crystal & symmetry & method & remark & energy relative to the composition-weighted average of MgMn$_5$Se$_6$ and MgZn$_5$Se$_6$ in their P$\bar{6}$2m forms [meV per atom] \\
\hline
MgMn$_4$ZnSe$_6$ & Amm2, no. 38 & SevenNet-0 (machine-learned potential) & doubtful: the cell and its end members may not have kept one structure & -10.79 \\